When Fe3NiSi4 (R3) is calculated with r2SCAN, the elastic shear modulus is 136.7 GPa and the elastic modulus is 341 GPa.

When VSb2 (I4/mcm) is calculated with LDA, the magnetic moment per atom is 0.00 Bohr magnetons per atom.

When Na2Pd3Si5 (Ibam) is calculated with r2SCAN, the theoretical band-gap energy is 0.00 eV.

When LiCd2Te2F13 (P1) is calculated with r²SCAN+D4, the cell volume per atom is 14.6 Å3/atom.

When Cs2TiS3 (C2/m) is calculated with r²SCAN+rVV10, the ρ is 3.30 g cm⁻³, the decomposition energy ΔEd (compound minus competing phases) is 32 meV per atom and the atomisation energy per atom is 4.25 eV atom⁻¹.

We ran r2SCAN on Li2Fe3O5 (P1) (element: Fe) and found that its span of ⁵⁷Fe chemical isomer shifts among the iron sites is 0.36 mm/s and its ⁵⁷Fe Mössbauer quadrupole splitting ΔEQ is 1.31 mm/s.

We ran r²SCAN+rVV10 on ZnHfN2 (P3m1) and found that its ρ is 9.44 g cm⁻³, its decomposition energy ΔEd (compound minus competing phases) is -66 meV per atom and its atomisation energy per atom is 5.72 eV atom⁻¹.

When YPt2Al (R-3m) is calculated with PBE, the theoretical band-gap energy is 0.00 eV.

When K2NiSb2 (Cmcm) is calculated with PBE, the magnetic moment per atom is 0.00 Bohr magnetons per atom.

We ran PBE on HoAu3 (Pm-3m) and found that its ρ is 15.36 g cm⁻³ and its DOS at EF is 0.49 per eV per atom.

When Cs2CuCoS2Cl (I-4m2) is calculated with r2SCAN, the maximum local moment m_max is 2.19 μ_B, the net magnetization is 0.00 T and the lowest energy among non-FM spin configurations, referenced to FM is -102 meV per magnetic atom.

When Ba2Ge (Pnma) is calculated with HSE06, the heat of formation is -0.57 eV atom⁻¹.